Simulation summary

formula & symmetry & functional & result & experiment \\
\hline
rhombohedral Ba₃Sc₂S₆ & R-3c, #167 & DFT (r2SCAN) & shear modulus 32 GPa; Young modulus 81 GPa & - \\
trigonal La₈Ge₁₀Si₈O₁₃ & P-3m1, #164 & DFT (r2SCAN) & shear modulus 55 GPa; Young modulus 139 GPa & - \\
trigonal MoRe₃CN & P3m1, #156 & DFT (r2SCAN) & shear modulus 240 GPa; Young modulus 599 GPa & - \\
hexagonal V₂CTe & P6₃/mmc, #194 & DFT-PBEsol & shear modulus 67 GPa; Young modulus 176 GPa & - \\
monoclinic FeAl₂Si₂ & C2/m, #12 & DFT (r2SCAN) & shear modulus 63 GPa & - \\
rhombohedral MoB₂ & R-3m, #166 & DFT (r2SCAN) & shear modulus 202 GPa; Young modulus 498 GPa & MoB2 (phase not stated): Young's modulus 569 GPa \\
Sc2TaC3 & Immm & DFT (r2SCAN) & shear modulus 145 GPa; Young modulus 355 GPa & - \\
trigonal SnTe₂ & P-3m1, #164 & r2SCAN+rVV10 & shear modulus 10 GPa; Young modulus 25 GPa & - \\
monoclinic PbSnGeTe₃ & Cm, #8 & DFT (r2SCAN) & shear modulus 16 GPa; Young modulus 40 GPa & - \\
Pd2PtZnAl2 & Pmc21 & DFT (r2SCAN) & shear modulus 39 GPa; Young modulus 109 GPa & - \\
monoclinic LaYSb₂Se₆ & P2₁/c, #14 & DFT (r2SCAN) & shear modulus 20 GPa; Young modulus 49 GPa & - \\
monoclinic Fr₂GeO₃ & C2/m, #12 & DFT (r2SCAN) & shear modulus 8 GPa; Young modulus 22 GPa & - \\